Q: What does mTASK give for Mg₂ZrTiO₆ (R3)?
A: The onset energy of strong light absorption (abs. coeff. 10/μm) is 4.983 eV, the reflectance at 589 nm is 10.94 %, the refractive index at 589 nm is 1.988, the extinction coefficient κ (λ = 589 nm) is 0.000, the refractive index at 193 nm is 2.367 and the extinction coefficient κ (λ = 193 nm) is 0.665.

Task: estimate the r2SCAN meta-GGA result for In₂Hf₂O₇ (C2/m).
Answer: onset energy of strong light absorption (abs. coeff. 10/μm) 4.947 eV, reflectance at 589 nm 10.32 %, refractive index at 589 nm 1.947, extinction coefficient κ (λ = 589 nm) 0.000, refractive index at 193 nm 2.227 and extinction coefficient κ (λ = 193 nm) 0.604

Q: What does TASK give for Te₂O₂SeS (Pm)?
A: The onset energy of strong light absorption (abs. coeff. 10/μm) is 3.213 eV, the reflectance at 589 nm is 24.04 %, the refractive index at 589 nm is 2.924, the extinction coefficient κ (λ = 589 nm) is 0.000, the refractive index at 193 nm is 1.418 and the extinction coefficient κ (λ = 193 nm) is 1.884.

Q: What does SCAN give for Sb₂TeO₆ (Ccce)?
A: The onset energy of strong light absorption (abs. coeff. 10/μm) is 2.552 eV, the reflectance at 589 nm is 23.45 %, the refractive index at 589 nm is 2.877, the extinction coefficient κ (λ = 589 nm) is 0.045, the refractive index at 193 nm is 2.140 and the extinction coefficient κ (λ = 193 nm) is 1.572.